Compound	Space group	Case	Theory	Remark	Result
beta-MgCl2	P-3m1	sheet, 2 layers	PBE+D3(BJ)	-	mean nearest-neighbour distance 2.502 Å; height difference Δz between the highest and lowest atoms 8.638 Å; average spacing between neighboring layers 5.876 Å
hcp Pt	-	(10-10) face, 4.8 Å thick	PBEsol	-	density of states N(E) averaged over approximately EF ± 0.4 eV 1.620 states/eV per atom
ordered Ga0.5Al0.5P0.375As0.625	Pm	Ge incorporated on the P sublattice (next to 2 Al and 2 Ga), 1-in-6 replacement	PBE+D3	doubtful: it includes the strain energy of another functional's geometry	substitution energy 1.7 eV
Sn2GeTe4Se2	-	free-standing 2D crystal	MACE-MPA-0 (machine-learned potential)	-	mixing enthalpy ΔH_mix with respect to Sn2GeSe6 and Sn2GeTe6 in the same 2D structure -2.725 meV/atom
ordered Pt2Ge0.5Si0.5	C2/m	neutral Ge vacancy, 24-atom supercell, elemental reference states	PBE	doubtful: it includes the strain energy of another functional's geometry	formation energy 1.3 eV
Al2NiCo	P4/mmm	(110) face, 6.0 Å thick	PET-OMat-S (machine-learned potential)	-	specific surface energy 1.8 J/m^2
CdZn2SSe2	Cm	(010) surface, 8.1 Å film	Stillinger-Weber (force field)	-	specific surface energy 0.9 J/m^2
ordered Mg2Si0.75Ge0.25	Pm-3m	-	PBE	-	Voigt–Reuss–Hill shear modulus 45.02 GPa; isotropic Young's modulus in the Voigt–Reuss–Hill (VRH) scheme 105.5 GPa; highest Γ-point phonon frequency of the simulation cell 331.0 cm⁻¹; ΔE_mix vs. Fm-3m Mg2Ge and Fm-3m Mg2Si 0.139 meV/atom; Hill-averaged Poisson ratio 0.172; longitudinal wave velocity of the polycrystalline aggregate 7.101 km/s
BaSe2	C2/c	-	WC	-	electron band mass 0.15 m₀
Ga3Te2Se	-	sheet	revPBE	-	calculated E_gap 1.7 eV
Ga2CoFe5Ti4	Amm2	-	PBEsol	doubtful	density of states N(E) averaged over approximately EF ± 0.4 eV 0.805 states/eV per atom; spin polarization P close to the Fermi level -3.34 %; highest spin moment of any atom 1.821 μ_B
ordered W0.25Mo0.75S2	Pmm2	Sb incorporated on the S sublattice (site 1 of 4), 1-in-16 replacement	HSE03	-	calculated widest band gap in the vicinity of the Fermi level 0.738 eV; calculated ε(lowest unoccupied) − ε(highest occupied) 0.000 eV